Relaxed structures from a DFT study of interstitial Pd in B4C (Cm)

They can include metastable forms and reference structures, such as a clean host or a free molecule. Learned potentials proposed many of the starting structures, and made any amorphous part.

A periodic cell (B96C24Pd, charge +4), relaxed in DD-RSH-CAM with forces of up to 0.18 eV/Å left:
121
Lattice="-4.8622 0 8.8409 -8.7521 -5.594 -0.0004 8.7521 -5.594 0.0004" pbc="T T T"
B 0.875 -9.766 0.513
B 0.9 -7.06 0.508
B -3.502 -6.968 0.51
B 5.14 -6.904 0.504
B -3.609 -4.285 0.49
B 0.936 -4.174 0.503
B 5.261 -4.228 0.509
B 0.891 -1.446 0.518
B -1.986 -9.294 1.326
B -1.996 -7.506 1.324
B -6.361 -6.514 1.347
B 2.364 -6.489 1.314
B -6.401 -4.722 1.32
B 2.43 -4.709 1.337
B -2.266 -3.613 1.286
B -2.119 -1.806 1.311
B -0.569 -10.27 1.414
B -4.938 -7.494 1.428
B 3.754 -7.501 1.422
B -0.552 -6.547 1.422
B -5.019 -3.715 1.42
B 3.834 -3.706 1.43
B -0.576 -0.85 1.405
B -0.398 -4.854 1.454
B 0.944 -9.773 2.266
B 0.972 -7.069 2.274
B -7.765 -7.01 2.323
B -3.42 -6.97 2.256
B 5.227 -6.94 2.272
B -3.537 -4.243 2.26
B 1.062 -4.207 2.335
B 5.341 -4.221 2.256
Pd -0.66 -2.971 2.3
B -2.53 -8.395 2.778
B -6.926 -5.589 2.803
B 1.864 -5.642 2.817
B -4.311 -8.395 2.895
B 0.073 -5.666 2.94
B -8.727 -5.587 2.9
B -4.479 -2.793 2.908
B -2.74 -2.771 2.868
C 1.091 -8.418 3.084
C -3.303 -5.6 3.077
C 5.448 -5.58 3.086
C 1.111 -2.791 3.245
B -0.257 -8.42 3.563
B -4.646 -5.601 3.56
B 4.117 -5.596 3.579
C -1.596 -8.403 4.073
C -5.982 -5.594 4.086
C 2.783 -5.619 4.101
C -1.797 -2.821 4.113
B -6.628 -8.4 4.413
C -4.981 -8.396 4.407
C -9.47 -5.597 4.356
B -2.44 -5.619 4.392
C -0.707 -5.618 4.369
B 6.313 -5.595 4.395
B -6.823 -2.815 4.422
C -5.117 -2.808 4.408
B 0.355 -2.796 4.737
B -1.56 -9.767 4.923
B -1.55 -7.042 4.92
B -5.864 -6.928 4.948
B -1.601 -4.167 4.907
B -1.585 -1.458 4.898
B 2.809 -6.978 4.955
B 2.885 -4.278 4.95
B -5.942 -4.242 4.95
B -8.851 -6.565 5.675
B -0.034 -6.487 5.732
B -8.792 -4.729 5.724
B -0.104 -4.648 5.676
B -2.987 -10.305 5.845
B -4.393 -9.311 5.768
B -4.389 -7.496 5.77
B 1.365 -7.49 5.842
B -2.981 -6.507 5.844
B -3.021 -4.697 5.843
B -7.389 -3.725 5.845
B -4.443 -3.712 5.769
B -4.442 -1.917 5.767
B -3.016 -0.932 5.838
B -7.306 -7.501 5.852
B 1.441 -3.697 5.851
B -5.824 -6.96 6.711
B -1.454 -7.014 6.665
B 2.879 -6.983 6.698
B -10.216 -4.202 6.669
B -5.875 -4.226 6.698
B -1.506 -4.168 6.682
B 2.924 -4.249 6.707
B -1.508 -1.45 6.678
B -4.976 -8.402 7.224
B -9.359 -5.643 7.185
B -0.594 -5.565 7.183
B -4.999 -2.81 7.222
B -11.155 -5.62 7.316
B -2.391 -5.601 7.307
B -6.811 -2.802 7.319
B -6.759 -8.401 7.353
C -1.359 -8.399 7.464
C -5.731 -5.597 7.527
C 3.016 -5.609 7.514
C -1.349 -2.809 7.498
B -2.701 -8.412 7.957
B -7.083 -5.588 7.991
B 1.675 -5.62 8.011
B -2.698 -2.796 7.971
C -4.031 -8.41 8.495
C -8.434 -5.623 8.473
C 0.319 -5.575 8.483
C -4.035 -2.81 8.504
C -7.505 -8.395 8.809
B -0.541 -8.392 8.798
C -11.88 -5.615 8.808
B -4.825 -5.623 8.813
C -3.102 -5.609 8.798
C -7.601 -2.786 8.778
B -0.485 -2.804 8.826
B -4.851 -0.009 8.819

A periodic cell (B96C24Pd, charge +3, net moment 1 μB), relaxed in DD-RSH-CAM with forces of up to 0.21 eV/Å left:
121
Lattice="-4.8622 0 8.8409 -8.7521 -5.594 -0.0004 8.7521 -5.594 0.0004" pbc="T T T"
B 0.882 -9.759 0.511
B -3.5 -6.972 0.511
B 0.886 -7.048 0.51
B 5.167 -6.93 0.514
B -3.583 -4.278 0.507
B 0.902 -4.173 0.511
B 5.256 -4.239 0.511
B 0.897 -1.443 0.513
B -1.99 -9.301 1.327
B -1.991 -7.508 1.325
B -6.353 -6.507 1.338
B 2.363 -6.503 1.322
B -6.388 -4.712 1.321
B 2.405 -4.707 1.336
B -2.126 -3.753 1.282
B -2.105 -1.835 1.288
B -0.564 -10.271 1.415
B -4.935 -7.494 1.424
B 3.756 -7.496 1.419
B -0.565 -6.531 1.418
B -0.55 -4.78 1.398
B -4.998 -3.715 1.421
B 3.82 -3.714 1.426
B -0.574 -0.846 1.392
B 0.951 -9.763 2.266
B -7.728 -7.009 2.313
B -3.42 -6.978 2.257
B 0.952 -7.044 2.266
B 5.245 -6.963 2.268
B -3.508 -4.245 2.264
B 1.033 -4.199 2.316
B 5.335 -4.231 2.256
Pd -0.663 -2.843 2.39
B -2.536 -8.402 2.776
B -6.92 -5.582 2.798
B 1.836 -5.629 2.801
B -4.318 -8.402 2.892
B -8.717 -5.584 2.898
B 0.04 -5.632 2.905
B -4.449 -2.805 2.904
B -2.719 -2.801 2.89
C 1.088 -8.403 3.082
C -3.303 -5.613 3.082
C 5.449 -5.594 3.086
C 1.142 -2.797 3.208
B -0.258 -8.405 3.558
B -4.644 -5.598 3.556
B 4.108 -5.611 3.56
C -1.598 -8.403 4.07
C -5.979 -5.593 4.084
C 2.773 -5.619 4.086
C -1.774 -2.818 4.147
B -6.644 -8.404 4.415
C -4.99 -8.401 4.404
C -9.467 -5.595 4.36
B -2.443 -5.62 4.399
C -0.715 -5.613 4.363
B 6.311 -5.597 4.4
B -6.822 -2.811 4.417
C -5.111 -2.808 4.401
B 0.326 -2.789 4.697
B -1.557 -9.765 4.923
B -1.553 -7.043 4.922
B 2.81 -6.975 4.949
B -5.873 -6.931 4.944
B 2.875 -4.281 4.945
B -5.94 -4.238 4.947
B -1.606 -4.172 4.926
B -1.601 -1.456 4.925
B -8.856 -6.551 5.682
B -0.038 -6.493 5.732
B -8.791 -4.723 5.727
B -0.106 -4.668 5.682
B -2.987 -10.296 5.846
B -4.401 -9.313 5.767
B -7.321 -7.503 5.843
B -4.397 -7.5 5.766
B 1.366 -7.491 5.843
B -2.985 -6.513 5.849
B -7.386 -3.719 5.844
B -4.441 -3.711 5.768
B 1.424 -3.699 5.842
B -4.441 -1.914 5.765
B -3.023 -4.705 5.85
B -3.02 -0.918 5.851
B -5.831 -6.962 6.704
B -1.457 -7.019 6.671
B 2.88 -6.983 6.695
B -10.214 -4.194 6.673
B -5.873 -4.227 6.693
B -1.506 -4.177 6.688
B 2.916 -4.25 6.703
B -1.509 -1.442 6.687
B -4.984 -8.402 7.221
B -9.352 -5.636 7.192
B -0.595 -5.576 7.19
B -4.996 -2.808 7.217
B -6.769 -8.402 7.346
B -11.15 -5.608 7.319
B -2.398 -5.605 7.316
B -6.806 -2.808 7.323
C -1.349 -8.4 7.48
C -5.733 -5.601 7.514
C 3.019 -5.607 7.513
C -1.348 -2.809 7.5
B -2.694 -8.402 7.97
B -7.073 -5.582 8.011
B 1.681 -5.632 8.021
B -2.697 -2.807 7.974
C -4.032 -8.402 8.49
C -8.428 -5.619 8.482
C 0.324 -5.592 8.485
C -4.033 -2.808 8.499
C -7.508 -8.401 8.808
B -0.517 -8.401 8.813
C -11.872 -5.605 8.805
B -4.839 -5.613 8.816
C -3.117 -5.605 8.803
C -7.562 -2.808 8.797
B -0.486 -2.809 8.828
B -4.841 -0.006 8.817

A periodic cell (B96C24Pd, charge +2, net moment 2 μB), relaxed in DD-RSH-CAM with forces of up to 0.15 eV/Å left:
121
Lattice="-4.8622 0 8.8409 -8.7521 -5.594 -0.0004 8.7521 -5.594 0.0004" pbc="T T T"
C -2.664 -8.422 0.001
B -4.38 -2.821 0.028
C -2.664 -2.807 0.001
B 4.372 -2.815 0.026
B -0.005 -0.021 0.01
B 0 -5.614 0.054
B 0.859 -9.772 0.531
B 0.872 -7.057 0.533
B -3.515 -6.976 0.546
B -3.515 -4.254 0.547
B 0.873 -4.172 0.535
B 0.859 -1.456 0.531
B 5.236 -6.975 0.554
B 5.237 -4.254 0.552
B -6.389 -6.517 1.34
B -6.387 -4.716 1.338
B 2.382 -4.716 1.349
B -0.586 -10.295 1.441
B -2.009 -9.311 1.361
B -2.001 -7.514 1.358
B 2.38 -6.519 1.351
B -2.003 -3.721 1.36
B -2.007 -1.923 1.359
B -0.588 -0.929 1.444
B -4.959 -7.498 1.451
B 3.798 -7.501 1.452
B -0.573 -6.524 1.46
B -0.571 -4.701 1.459
B -4.96 -3.726 1.455
B 3.797 -3.724 1.452
B 0.932 -9.778 2.272
B -3.435 -6.988 2.29
B 0.95 -7.037 2.276
B -3.435 -4.24 2.29
B 0.95 -4.192 2.278
B 5.314 -4.242 2.293
B -3.435 -1.392 2.294
B 0.93 -1.448 2.273
B -2.565 -8.411 2.812
B -6.972 -5.614 2.755
B 1.827 -5.615 2.792
B -2.565 -2.817 2.812
B -4.364 -8.417 2.918
B -8.747 -5.613 2.915
B 0.051 -5.613 2.916
B -4.363 -2.81 2.921
C 1.076 -8.404 3.095
C -3.268 -5.613 3.113
C 5.457 -5.613 3.112
C 1.075 -2.823 3.095
B -0.276 -8.438 3.544
B -4.65 -5.614 3.496
B -0.277 -2.792 3.544
B 4.107 -5.614 3.562
C -6.021 -5.612 4.024
C -1.601 -8.425 4.087
C 2.767 -5.616 4.083
C -1.602 -2.804 4.087
C -5.105 -8.434 4.396
B 1.9 -8.37 4.426
C -9.464 -5.615 4.411
B -2.347 -5.616 4.401
C -0.65 -5.614 4.399
B 1.903 -2.86 4.423
C -5.104 -2.797 4.399
B -2.437 -0.022 4.431
B -1.492 -7.07 4.937
B -6.04 -7.012 4.892
B 2.804 -6.956 4.95
B 2.805 -4.273 4.949
B -6.038 -4.215 4.894
B -1.494 -4.159 4.937
B -1.567 -9.773 4.958
B -1.568 -1.457 4.96
B -4.449 -9.378 5.799
B -4.4 -7.676 5.752
B -8.826 -6.517 5.781
B -0.021 -6.503 5.775
B -8.824 -4.717 5.778
B -0.021 -4.729 5.772
B -4.406 -3.561 5.758
B -4.447 -1.857 5.794
B -3.001 -10.308 5.868
B -7.421 -7.526 5.865
B 1.373 -7.477 5.865
B -2.829 -6.577 5.873
Pd -4.636 -5.618 5.864
B -2.833 -4.648 5.872
B -7.422 -3.699 5.868
B 1.372 -3.747 5.865
B -3.003 -0.917 5.871
B -1.496 -9.782 6.712
B -1.422 -7.056 6.728
B 2.87 -6.961 6.714
B 2.867 -4.266 6.714
B -1.423 -4.172 6.728
B -1.497 -1.445 6.713
B -5.979 -7.051 6.778
B -5.976 -4.173 6.778
B -5.014 -8.448 7.245
B -9.386 -5.613 7.229
B -0.557 -5.613 7.241
B -5.013 -2.779 7.246
B -11.174 -5.613 7.342
B -6.825 -8.46 7.358
B -2.323 -5.613 7.373
B -6.824 -2.765 7.36
C -1.347 -8.417 7.547
C 3.012 -5.614 7.539
C -1.347 -2.811 7.545
C -5.772 -5.611 7.619
B -2.697 -8.428 8.022
B -7.14 -5.616 8.018
B -2.697 -2.802 8.021
B 1.687 -5.615 8.06
C -4.049 -8.414 8.508
C -8.463 -5.614 8.529
C 0.346 -5.615 8.545
C -4.048 -2.813 8.508
C -11.898 -5.615 8.821
C -3.118 -5.614 8.829

A periodic cell (B96C24Pd, charge -1, net moment 1 μB), relaxed in HSE06:
121
Lattice="-4.8622 0 8.8409 -8.7521 -5.594 -0.0004 8.7521 -5.594 0.0004" pbc="T T T"
B -0.01 -5.598 0.041
B 0 -0.002 0.002
B 0.878 -9.759 0.518
B 0.936 -7.055 0.521
B -3.565 -6.978 0.495
B 5.214 -6.929 0.509
B 5.219 -4.259 0.509
B -3.567 -4.209 0.493
B 0.934 -4.135 0.52
B 0.88 -1.43 0.516
B -2.026 -7.698 1.336
B -6.378 -6.492 1.321
B 2.413 -6.483 1.331
B -6.379 -4.699 1.32
B 2.413 -4.706 1.329
B -2.029 -3.494 1.334
B -0.566 -10.29 1.442
B -2.055 -9.402 1.356
B -4.974 -7.497 1.415
B 3.79 -7.463 1.41
B -4.976 -3.685 1.417
B 3.791 -3.721 1.412
B -2.056 -1.79 1.354
B -0.566 -0.896 1.444
Pd -1.791 -5.596 1.477
B -0.428 -7.035 1.583
B -0.429 -4.152 1.58
B 0.962 -9.752 2.275
B 1.077 -7.081 2.32
B -3.49 -7.021 2.282
B 5.262 -6.938 2.271
B -3.491 -4.165 2.278
B 5.263 -4.249 2.269
B 1.076 -4.105 2.319
B 0.964 -1.434 2.272
B -2.623 -8.447 2.815
B -6.932 -5.593 2.781
B 1.868 -5.594 2.794
B -2.624 -2.741 2.813
B -4.395 -8.42 2.91
B -8.71 -5.595 2.898
B 0.09 -5.593 2.947
B -4.395 -2.77 2.91
C 1.174 -8.422 3.13
B -0.282 -8.159 3.114
C -3.337 -5.592 3.128
C 5.439 -5.593 3.104
B -0.279 -3.029 3.116
C 1.176 -2.762 3.127
B -4.674 -5.593 3.599
B 4.116 -5.594 3.614
C -1.539 -8.376 3.979
C -1.538 -2.815 3.976
C -6.008 -5.593 4.095
C 2.779 -5.595 4.109
C -5.088 -8.394 4.414
B -11.145 -5.597 4.39
C -9.427 -5.593 4.37
B -2.423 -5.595 4.429
C -0.671 -5.593 4.412
C -5.09 -2.792 4.415
B -6.809 -8.37 4.454
B -6.81 -2.824 4.454
B -1.503 -9.721 4.872
B -1.541 -7.049 4.898
B -1.543 -4.14 4.898
B -1.499 -1.47 4.87
B -5.932 -6.952 4.97
B 2.813 -6.962 4.96
B -5.928 -4.237 4.97
B 2.817 -4.227 4.957
B -8.79 -6.496 5.738
B -8.791 -4.696 5.737
B -2.975 -10.272 5.804
B -4.418 -9.293 5.757
B -4.422 -7.495 5.767
B -2.992 -6.508 5.835
B -0.053 -6.499 5.761
B -2.994 -4.68 5.834
B -0.052 -4.693 5.76
B -4.423 -3.696 5.769
B -4.421 -1.898 5.756
B -2.974 -0.918 5.806
B -7.372 -7.476 5.871
B 1.374 -7.488 5.86
B -7.371 -3.711 5.874
B 1.376 -3.701 5.864
B -1.475 -9.76 6.643
B -1.474 -1.43 6.64
B -5.853 -6.966 6.717
B -1.491 -7.02 6.663
B 2.894 -6.968 6.699
B -5.85 -4.221 6.716
B -1.492 -4.168 6.665
B 2.897 -4.22 6.696
B -4.976 -8.394 7.213
B -9.378 -5.595 7.156
B -0.633 -5.593 7.19
B -4.977 -2.791 7.214
B -6.78 -8.402 7.331
B -11.157 -5.596 7.279
B -2.423 -5.596 7.308
B -6.782 -2.789 7.33
C -1.349 -8.391 7.483
C -5.721 -5.592 7.544
C 3.013 -5.593 7.527
C -1.347 -2.798 7.484
B -2.685 -8.412 7.968
B 1.658 -5.594 7.977
B -2.685 -2.776 7.969
B -7.055 -5.592 8.113
C -8.47 -5.593 8.448
C -4.014 -8.415 8.485
C 0.308 -5.594 8.472
C -4.015 -2.773 8.486
C -7.536 -8.431 8.809
B -0.512 -8.371 8.818
C -11.883 -5.593 8.795
C -3.159 -5.594 8.826
C -7.54 -2.755 8.807
B -0.51 -2.819 8.82

A periodic cell (B96C24Pd, charge -1, net moment 1 μB), relaxed in DD-RSH-CAM:
121
Lattice="-4.8622 0 8.8409 -8.7521 -5.594 -0.0004 8.7521 -5.594 0.0004" pbc="T T T"
B -0.007 -5.598 0.037
B 0 -0.002 0.002
B 0.877 -9.757 0.517
B 0.936 -7.056 0.52
B -3.565 -6.976 0.495
B 5.214 -6.928 0.509
B 5.218 -4.26 0.509
B -3.567 -4.211 0.492
B 0.933 -4.134 0.519
B 0.88 -1.432 0.516
B -2.026 -7.697 1.334
B -6.378 -6.492 1.321
B 2.413 -6.483 1.331
B -6.379 -4.699 1.319
B 2.413 -4.706 1.328
B -2.029 -3.495 1.333
B -0.567 -10.289 1.442
B -2.055 -9.402 1.357
B -4.974 -7.496 1.415
B 3.789 -7.463 1.41
B -4.977 -3.686 1.417
B 3.79 -3.722 1.412
B -2.056 -1.791 1.354
B -0.567 -0.897 1.444
Pd -1.79 -5.596 1.474
B -0.429 -7.034 1.58
B -0.431 -4.154 1.576
B 0.963 -9.75 2.276
B 1.076 -7.083 2.32
B -3.489 -7.019 2.283
B 5.263 -6.937 2.272
B -3.491 -4.167 2.279
B 5.264 -4.25 2.269
B 1.076 -4.104 2.319
B 0.965 -1.435 2.273
B -2.623 -8.446 2.816
B -6.932 -5.593 2.783
B 1.868 -5.594 2.795
B -2.623 -2.742 2.814
B -4.395 -8.419 2.913
B -8.711 -5.595 2.9
B -4.396 -2.771 2.912
B 0.092 -5.593 2.951
C 1.174 -8.421 3.13
B -0.282 -8.16 3.117
C -3.338 -5.592 3.129
C 5.441 -5.593 3.104
B -0.279 -3.028 3.12
C 1.177 -2.762 3.128
B -4.675 -5.593 3.601
B 4.118 -5.594 3.615
C -1.54 -8.376 3.979
C -1.539 -2.815 3.976
C -6.01 -5.593 4.095
C 2.779 -5.595 4.109
C -5.089 -8.394 4.413
B -11.144 -5.597 4.389
C -9.427 -5.593 4.369
B -2.424 -5.595 4.427
C -0.671 -5.593 4.411
C -5.09 -2.792 4.413
B -6.81 -8.37 4.453
B -6.81 -2.824 4.453
B -1.504 -9.72 4.872
B -1.541 -7.05 4.897
B -1.544 -4.139 4.898
B -1.499 -1.471 4.869
B -5.933 -6.95 4.969
B 2.812 -6.961 4.959
B -5.929 -4.238 4.97
B 2.817 -4.228 4.957
B -8.789 -6.497 5.738
B -8.79 -4.696 5.737
B -2.976 -10.271 5.804
B -4.418 -9.293 5.757
B -4.422 -7.495 5.766
B -2.993 -6.509 5.835
B -0.053 -6.499 5.762
B -2.994 -4.679 5.834
B -0.052 -4.693 5.76
B -4.422 -3.697 5.768
B -4.421 -1.897 5.755
B -2.975 -0.919 5.805
B -7.373 -7.476 5.871
B 1.373 -7.487 5.86
B -7.372 -3.711 5.875
B 1.375 -3.702 5.864
B -1.474 -9.759 6.643
B -1.473 -1.432 6.641
B -5.852 -6.965 6.717
B -1.491 -7.022 6.664
B 2.894 -6.966 6.7
B -5.85 -4.221 6.716
B -1.492 -4.167 6.666
B 2.898 -4.222 6.697
B -4.976 -8.394 7.215
B -9.378 -5.594 7.157
B -0.633 -5.593 7.192
B -4.977 -2.791 7.215
B -6.781 -8.402 7.334
B -11.158 -5.597 7.281
B -2.424 -5.597 7.31
B -6.783 -2.789 7.333
C -1.348 -8.391 7.483
C -5.72 -5.592 7.544
C 3.014 -5.593 7.528
C -1.346 -2.798 7.485
B -2.684 -8.413 7.968
B 1.659 -5.594 7.979
B -2.684 -2.776 7.968
B -7.057 -5.592 8.105
C -8.469 -5.593 8.448
C -4.014 -8.415 8.484
C 0.308 -5.594 8.472
C -4.014 -2.773 8.485
C -7.536 -8.43 8.808
B -0.512 -8.371 8.817
C -11.883 -5.593 8.794
C -3.158 -5.594 8.824
C -7.54 -2.755 8.806
B -0.509 -2.819 8.818

A periodic cell (B96C24Pd, charge +1, net moment 1 μB), relaxed in r2SCAN with forces of up to 0.38 eV/Å left:
121
Lattice="-4.8622 0 8.8409 -8.7521 -5.594 -0.0004 8.7521 -5.594 0.0004" pbc="T T T"
B -4.37 -8.388 0.006
B -0.007 -5.594 0.025
B -4.369 -2.8 0.006
B 0.88 -9.751 0.508
B -3.507 -6.955 0.53
B 0.88 -7.034 0.501
B 5.244 -6.95 0.527
B -3.504 -4.232 0.529
B 0.88 -4.153 0.502
B 5.245 -4.237 0.525
B 0.881 -1.435 0.506
B -1.995 -9.296 1.335
B -1.992 -7.495 1.337
B -6.367 -6.496 1.327
B 2.389 -6.496 1.325
B -6.366 -4.696 1.327
B 2.391 -4.696 1.322
B -1.993 -3.697 1.341
B -1.994 -1.895 1.336
B -0.568 -10.277 1.418
B -4.946 -7.482 1.433
B 3.808 -7.481 1.428
B -0.566 -6.506 1.43
B -0.566 -4.68 1.428
B -4.946 -3.701 1.435
B 3.807 -3.705 1.429
B -0.569 -0.908 1.419
B 0.957 -7.016 2.247
B 0.956 -4.17 2.247
B 0.952 -9.763 2.254
B -3.426 -6.97 2.273
B 5.323 -6.965 2.271
B -3.427 -4.217 2.272
B 5.323 -4.222 2.268
B 0.95 -1.425 2.251
B -2.553 -8.395 2.782
B -6.943 -5.595 2.758
B 1.828 -5.593 2.764
B -2.554 -2.792 2.784
B -4.352 -8.401 2.897
B -8.728 -5.595 2.89
B 0.047 -5.593 2.884
B -4.354 -2.787 2.897
C 1.098 -8.382 3.068
C -3.283 -5.593 3.093
C 5.458 -5.593 3.095
C 1.096 -2.805 3.068
B -0.248 -8.422 3.516
B -0.25 -2.767 3.517
B -4.637 -5.593 3.561
B 4.11 -5.593 3.55
C -1.573 -8.419 4.042
C -6.004 -5.591 4.043
C -1.575 -2.769 4.045
C 2.767 -5.594 4.052
C -5.103 -8.416 4.371
B 1.932 -8.364 4.399
B -11.173 -5.594 4.408
C -9.445 -5.592 4.386
B -2.411 -5.596 4.413
C -0.651 -5.594 4.374
C -5.097 -2.771 4.375
B 1.929 -2.824 4.399
B -1.551 -9.752 4.934
B -5.981 -6.984 4.91
B -1.469 -7.048 4.888
B 2.804 -6.929 4.929
B 2.806 -4.257 4.928
B -5.977 -4.204 4.91
B -1.473 -4.143 4.887
B -1.55 -1.435 4.933
B -4.401 -7.681 5.727
B -0.008 -6.48 5.748
B -0.008 -4.71 5.745
B -4.389 -3.507 5.73
B -2.991 -10.293 5.845
B -4.444 -9.384 5.782
B -7.398 -7.502 5.838
B 1.378 -7.459 5.834
B -2.846 -6.842 5.793
B -8.804 -6.496 5.757
B -8.802 -4.695 5.756
B -2.852 -4.345 5.792
B -7.395 -3.684 5.839
B 1.377 -3.726 5.835
B -4.446 -1.805 5.78
B -2.992 -0.891 5.847
Pd -4.368 -5.598 6.053
B -1.482 -9.763 6.687
B -5.943 -7.04 6.724
B -1.415 -7.038 6.691
B 2.86 -6.935 6.692
B 2.86 -4.251 6.691
B -5.94 -4.146 6.728
B -1.418 -4.149 6.691
B -1.481 -1.424 6.685
B -5.021 -8.443 7.219
B -9.373 -5.593 7.205
B -0.582 -5.592 7.201
B -5.019 -2.743 7.22
B -6.815 -8.432 7.327
B -11.157 -5.594 7.314
B -2.354 -5.592 7.311
B -6.814 -2.754 7.327
C -1.33 -8.401 7.526
C 3.006 -5.593 7.53
C -1.329 -2.785 7.524
C -5.787 -5.589 7.578
B -2.688 -8.393 7.973
B -7.141 -5.596 7.99
B 1.673 -5.595 8.02
B -2.687 -2.797 7.969
C -4.035 -8.395 8.474
C -8.457 -5.593 8.513
C 0.334 -5.594 8.508
C -4.033 -2.79 8.475
C -7.515 -8.401 8.816
C -11.878 -5.593 8.8
C -3.107 -5.593 8.8
C -7.513 -2.785 8.817
B -4.855 0 8.83
